First-principles data

[PET-OMAD-S (machine-learned potential)] Sc2TiN3 (space group Immm) (remark: without LO-TO splitting): highest-frequency Γ mode without LO–TO splitting = 605 cm-1